According to PBE, GeSiO4 (space group P21/c) has a shortest O nearest-neighbour distance of 1.766 angstrom and a largest O–ligand distance in the first coordination shell of 1.914 angstrom.
According to PBE, MgCu₂TiO₄ (space group C2/m, no. 12) has a shortest O nearest-neighbour distance of 1.842 angstrom and a largest O–ligand distance in the first coordination shell of 2.126 angstrom.
At the PBE level, ordered Mg₀.₅Zn₀.₅O (space group Pm, no. 6) shows a shortest O nearest-neighbour distance of 2.109 angstrom and a largest O–ligand distance in the first coordination shell of 2.182 angstrom.
At the PBEsol level, SnWO5 (space group Pm) shows a shortest O nearest-neighbour distance of 1.789 angstrom and a largest O–ligand distance in the first coordination shell of 2.168 angstrom.
At the PBE level, HfNbIr2O8 (space group C2/m) shows a shortest O nearest-neighbour distance of 2.000 angstrom and a largest O–ligand distance in the first coordination shell of 2.108 angstrom.
At the PBE level, LiMoP₂O₈ (space group P2₁/c, no. 14) shows a shortest O nearest-neighbour distance of 1.481 angstrom and a largest O–ligand distance in the first coordination shell of 1.601 angstrom.
At the PBEsol level, ordered Hf₀.₂₅Ti₀.₇₅O₂ (space group P2, no. 3) shows a shortest O nearest-neighbour distance of 1.859 angstrom and a largest O–ligand distance in the first coordination shell of 2.156 angstrom.
According to PBEsol, Ge3SiO8 (space group P2/m) has a shortest O nearest-neighbour distance of 1.802 angstrom and a largest O–ligand distance in the first coordination shell of 1.927 angstrom.
According to PBE, SnSiO4 (space group P21) has a shortest O nearest-neighbour distance of 1.631 angstrom and a largest O–ligand distance in the first coordination shell of 2.002 angstrom.
According to r2SCAN, La₂LuAlO₆ (space group C2/m, no. 12) has a shortest O nearest-neighbour distance of 1.909 angstrom and a largest O–ligand distance in the first coordination shell of 2.376 angstrom.
According to r2SCAN, Zr2TiGeO8 (space group Cm) has a shortest O nearest-neighbour distance of 1.770 angstrom and a largest O–ligand distance in the first coordination shell of 2.198 angstrom.
According to PBE, β-Zn2V2O7 (space group C2/m) has a shortest O nearest-neighbour distance of 1.700 angstrom and a largest O–ligand distance in the first coordination shell of 1.766 angstrom.